At the DFT (r2SCAN) level, In₂S₃ (space group R3̄c) shows a magnetic moment of 0.00 μB per atom.
According to RPBE, the (131) surface plane of La₂NiRh₂ (space group Cmce) (remark: on (131), next to La and Rh) has a dissociative adsorption barrier of gas-phase N₂ (RPBE) of 0.36 eV.
At the DFT (r2SCAN) level, interstitial C in SrLaGa4 (space group P6/mmm) shows a binding energy of an extra carbon atom to the host lattice of -1.95 eV, a relaxation volume of one C interstitial of 3.8 Å3 and a change in the cell's net magnetic moment due to a single carbon interstitial of 0.00 μB.
At the DFT (r2SCAN) level, Ge₃Ni₂O₈ (space group C2/m) shows an incompressibility of 169 GPa.
At the DFT (r2SCAN) level, O₃TaTl (space group C2/m) shows a STH level depth of 1.18 eV and an energy gain upon hole self-trapping of 0.39 eV.
According to DFT (r2SCAN), Sc11Nb3O24 (space group P1) has a theoretical band-gap energy of 3.73 eV.
According to r²SCAN+rVV10, the (310) surface plane of CHo₃Tl (space group Pm3̄m) has an electron work function of 3.06 eV.
At the DFT (r2SCAN) level, the (0001) surface of AlB2-type HfB2 (space group P6/mmm) (remark: on the Hf side of (0001), next to Hf) shows a CH₄ dissociation barrier starting from the gas-phase molecule at the r2SCAN level of 0.463 eV, an ETS for CH₄ dissociation in r2SCAN of 0.46 eV and an adsorption energy ΔE_ads of CH₄ dissociated into neighboring fragments, calculated with r2SCAN of -1.59 eV.
At the DFT (r2SCAN) level, F₅LiNi₂ (space group Cmcm) shows a shear elastic modulus of 32 GPa and a Young's modulus E of 83 GPa.
According to DFT (r2SCAN), the (110) surface plane of N₃YZr₂ (space group I4/mmm) has a r2SCAN molecular adsorption energy of H₂O of -0.72 eV.
According to DFT (r2SCAN), the (001) surface plane of GaInO₅Sn (space group P2/m) has a surface energy γ of 1.13 J/m².
According to evGW0 from r²SCAN, In2AlN3 (space group Cmc21) has an evGW0 direct band gap of 2.34 eV.
At the r²SCAN+D4 level, Te₃Y (space group Cmcm) shows a mean atomic volume of 30.2 Å3/atom.
At the DFT (r2SCAN) level, Fe₁₃Ge₃ (space group Pm3̄m) shows a magnetic moment of 2.09 μB per atom.
According to r²SCAN+rVV10, InNaS₂ (space group R3̄m) has a magnetic moment of 0.00 μB per atom.
At the DFT (r2SCAN) level, Al₂Cu₃Li₃ (space group R3m) shows a shear elastic modulus of 41 GPa and a Young's modulus E of 103 GPa.
At the DFT (r2SCAN) level, CoFeZr (space group Imma) shows a magnetic moment of 0.93 μB per atom.
According to DFT (r2SCAN), the (110) surface of Ni2Zn11 (space group I-43m) has an OH adsorption energy (r2SCAN) of -0.49 eV, an energy of chlorine adsorption with the regularized-restored SCAN (r²SCAN) functional of -1.07 eV and a ΔE(Cl*) − ΔE(OH*) computed with r2SCAN of -0.587 eV.
At the DFT (r2SCAN) level, LaGd3Mo6O24 (space group P1) shows a mean atomic volume of 14.1 Å3/atom.
At the r²SCAN+rVV10 level, Co₂Ni₅ (space group C2/c) shows a mean atomic volume of 10.5 Å3/atom.
According to DFT (PBEsol), NbTi₅ (space group Cm) has a mean atomic volume of 16.8 Å3/atom.
At the DFT (r2SCAN) level, the (100) surface plane of Ge₃Sc₄ (space group I4̄3d) shows a r2SCAN molecular adsorption energy of CH₄ of -0.41 eV.
At the the study of adsorption in HSE06+D4 (starting from r²SCAN's structures) level, the (101) surface plane of O₆Pb₂Pt (space group Pnnm) shows an E_ads of H₂O (HSE06+D4) of -1.35 eV, an E_ads of NH₃ (HSE06+D4) of -1.71 eV and an E_ads(H₂O) − E_ads(NH₃) (HSE06+D4) of 0.36 eV.
According to r²SCAN+rVV10, the (100) surface plane of Ho₂Se₂Te (space group Fddd) has a surface energy γ of 0.60 J/m².